{"compound": "gas-phase reaction MoO2Br2 + Si(OH)(NH2)3 → MoO2(OSi(NH2)3)Br + HBr", "system": "second reactant: a molecular model of a silanol on nitride; surface modeled: silicon nitride", "method": "CCSD(T)//ωB97X-D3(BJ)", "remark": "not checked against measurements; the new group bends back onto the metal, which a surface may not allow", "H(products) − H(reactants) at 298 K [kJ mol⁻¹]": -7.5}